Computed values

ωB97M-V/SMD//B3LYP-D4 gives Si-N bond breaking by aqueous NH4⁺/HF2⁻ etchant in the Si nitride model cluster Si(NHSiH3)(NH2)2-NHSiH3 (with 3 extra water molecules treated explicitly, 1 mol L⁻¹ preassembled etchant, via an associative pathway) (remark: this method missed its lab check) a Gibbs free energy of the third intermediate (adduct) relative to the separated reactants at 25 °C of -51.9 kJ mol⁻¹, a ΔG(INT4) vs. separated reactants (adduct, 25 °C) of -15.7 kJ mol⁻¹, a Gibbs energy of the hydrogen-transfer transition state TS5 referenced to infinitely separated reactants at 25 °C of -9.3 kJ mol⁻¹, a Gibbs free energy of the fifth intermediate (adduct) relative to the separated reactants at 25 °C of -12.3 kJ mol⁻¹, a ΔG(TS6, Si–N cleavage) vs. separated reactants at 25 °C of -5.6 kJ mol⁻¹ and a Gibbs energy ΔG of the post-reactive complex relative to the reactants at infinite separation (25 °C) of -54.6 kJ mol⁻¹. ωB97M-V/C-PCM//B3LYP-D4 predicts that the Si-N cleavage reaction in silicon nitride wet etching by aqueous HF2⁻ (model cluster Si(NHSiH3)2(NH2)-NHSiH3) (microsolvated by 3 extra waters, 1 mol/L etchant, associative route) (remark: this method missed its lab check) has a Gibbs free energy of the third intermediate (adduct) relative to the separated reactants at 25 °C of 56.0 kJ mol⁻¹ and a ΔG(INT4) vs. separated reactants (adduct, 25 °C) of 27.0 kJ mol⁻¹. PBE0-D3(BJ)/SMD//B3LYP-D4 predicts that the aqueous cleavage of the Si-O bond of SiF3-OAl(OH)3⁻ (a cluster model of a silicate of Al) by HF with H3O⁺ (with 3 extra water molecules treated explicitly, 1 mol L⁻¹ preassembled etchant, via an associative pathway) (remark: this method missed its lab check; includes the metal's uptake of water; the metal may hold too few waters; forms with a further bridge, which can be much lower, were left out) has a Gibbs free energy of the third intermediate (adduct) relative to the separated reactants at 25 °C of -27.0 kJ mol⁻¹, a ΔG(INT4) vs. separated reactants (adduct, 25 °C) of -44.5 kJ mol⁻¹, a ΔG of TS5 (Si–O cleavage) vs. separated reactants at 25 °C of -3.9 kJ mol⁻¹ and a Gibbs energy ΔG of the post-reactive complex relative to the reactants at infinite separation (25 °C) of -29.8 kJ mol⁻¹. LC-ωPBE-D3(BJ)/SMD//B3LYP-D4 gives Zr-O bond breaking by H3PO4(aq) in ZrO2 modeled as a Zr(OH)F2-OZr(OH)3 cluster (microsolvated by 3 extra waters, 1 mol/L etchant, metal binds the entering ligand first) (remark: this method missed its lab check; includes the metal's uptake of water; the metal may hold too few waters; forms with a further bridge, which can be much lower, were left out) a ΔG of INT3 vs. separated reactants (bond intact, new ligand other than H2O on the metal, 25 °C) of -144.8 kJ mol⁻¹, a ΔG(isolated reactants → Zr–O cleavage TS4) at 25 °C of -97.1 kJ mol⁻¹ and a Gibbs energy ΔG of the post-reactive complex relative to the reactants at infinite separation (25 °C) of -112.9 kJ mol⁻¹. LC-ωPBE-D3(BJ)/SMD//B3LYP-D4 predicts that the aqueous cleavage of the Ge-O bond of Ge(OH)3-OSiH3 (a cluster model of SiGe's oxide) by oxalic acid (microsolvated by 3 extra waters, 1 mol/L etchant, associative route) (remark: this method missed its lab check) has a Gibbs free energy of the third intermediate (adduct) relative to the separated reactants at 25 °C of 5.0 kJ mol⁻¹, a ΔG(INT4) vs. separated reactants (adduct, 25 °C) of 12.5 kJ mol⁻¹, a Gibbs energy of the hydrogen-transfer transition state TS5 referenced to infinitely separated reactants at 25 °C of 24.6 kJ mol⁻¹, a Gibbs free energy of the fifth intermediate (adduct) relative to the separated reactants at 25 °C of 24.2 kJ mol⁻¹, a relative free energy ΔG of the adduct intermediate Int6 at 25 °C with the separated reactants taken as zero of 38.0 kJ mol⁻¹ and a Gibbs free energy of the Ge–O-cleavage TS7 relative to the free reactants at 25 °C of 39.5 kJ mol⁻¹. DLPNO-CCSD(T)/CBS//B3LYP-D4 plus ωB97M-V/SMD solvation predicts that aqueous HF2⁻ attack on the Si-H bond of the H-rich nitride or polysilazane model cluster SiH(NH2)2-H (microsolvated by 3 extra waters, 1 mol/L etchant, associative route) (remark: this method missed its lab check) has a Gibbs free energy change ΔG from the free reactants to the 3rd intermediate (bond broken, central atom bearing a new group) at 25 °C of 23.8 kJ mol⁻¹, a TS4 Gibbs energy ΔG referenced to the separate reactants at 25 °C (transfer of hydrogen) of 27.9 kJ mol⁻¹ and a Gibbs energy ΔG of the post-reactive complex relative to the reactants at infinite separation (25 °C) of -108.4 kJ mol⁻¹. PBE0-D3(BJ)/SMD//B3LYP-D4 gives the aqueous cleavage of the Si-N bond of Si(NH2)(OH)2-N(SiH3)2 (a cluster model of silicon nitride) by two HF (3 further explicit waters, etchant at 1 mol/L, its parts already together, associative path) (remark: this method missed its lab check) a Gibbs free energy of the third intermediate (adduct) relative to the separated reactants at 25 °C of -30.8 kJ mol⁻¹, a ΔG‡ of TS4 measured from the separated reactants at 25 °C (step with 3 H transfers) of -0.7 kJ mol⁻¹, a ΔG(INT4) vs. separated reactants (adduct, 25 °C) of -43.0 kJ mol⁻¹, a ΔG of TS5 (Si–N cleavage) vs. separated reactants at 25 °C of -31.9 kJ mol⁻¹ and a Gibbs energy ΔG of the post-reactive complex relative to the reactants at infinite separation (25 °C) of -82.5 kJ mol⁻¹.